optB88-vdW//rev-vdW-DF2 gives the reaction Ru(EtCp)(dmpd)* → Ru(cyclo[C(CHCH3)CHCHCHCH])(dmpd)* + H* on Ru(0001) (dmpd: 2,4-dimethylpentadienyl) (remark: this method puts whole depositions too far uphill; an adsorbed state has a lower form, perhaps behind a barrier) a reaction energy (each species adsorbed separately) of -2.47 eV.
optB88-vdW//rev-vdW-DF2 gives the reaction AlCpI2* → AlCpI* + I* on Al-terminated θ-CuAl2(001) (remark: this method puts whole depositions too far uphill; an adsorbate has partly split) a reaction energy (each species adsorbed separately) of 0.22 eV.
r2SCAN+rVV10//rev-vdW-DF2 predicts that the reaction CNH* → NH* + C* on Rh(111) (remark: not checked against measurements; the slab's lower magnetic state isn't used) has a reaction energy (each species adsorbed separately) of -0.54 eV.
RPBE//rev-vdW-DF2 gives the reaction Mo(acac)2* + H* → Mo(acac)* + Hacac* on Mo(321) (Hacac: acetylacetone (enol), acac: acetylacetonate) (remark: this method puts whole depositions too far uphill) a reaction energy (each species adsorbed separately) of -0.12 eV.